hexagonal Co2Rh intermetallic [P63/mmc, hexagonal], (10-11) facet by r²SCAN => work function 4.43 eV
orthorhombic Mn3Pd intermetallic [Pmmn, orthorhombic], (010) facet by r²SCAN => work function 3.85 eV
orthorhombic RhPdSn intermetallic [Pnma, orthorhombic], (101) facet by r²SCAN => work function 4.63 eV
orthorhombic molybdenum rhenium hydride Mo2Re2H3(021) surface [Pbam, orthorhombic] by GGA-PBEsol => work function 4.58 eV